At the r2SCAN level, Au$_{7}$Pd$_{2}$ [No. 12] shows a mean atomic volume of 17 A^3/atom.